First-principles data

r2SCAN meta-GGA gives the N 1s core level of Ca3Fe3N5 (space group P-1, no. 2) (reference: TiN, in space group 225) a core-level binding energy referenced to the VBM of 395.90 eV, a shift in binding energy of -1.27 eV, a core-level binding energy shift due to initial-state effects of -1.26 eV and a BE shift due to core-hole screening of -0.01 eV.